Computed values

r2SCAN gives TiVGaC in P63mc a bulk modulus of 172 GPa.